Simulation summary

cubic CaLa2O4 in Fd-3m by MS1 -> volume 18.7 A^3/atom
tetragonal Li5CoSeO2 in P4/mmm by MACE-MPA-0 (machine-learned potential) -> volume 13.8 A^3/atom
trigonal IrCo5Ni4 in P3m1, at 7.5 GPa by MACE-MPA-0 (machine-learned potential) -> volume 11.1 A^3/atom
orthorhombic ZrNbCN in Pmma by LAK -> volume 12.1 A^3/atom